Simulation summary

Q: What does GGA-PBEsol give for rhombohedral GaSc₃YN₅ [R3m, No. 160]?
A: The min. optical phonon freq. at Γ (imag. as negative) is 90.31 1/cm.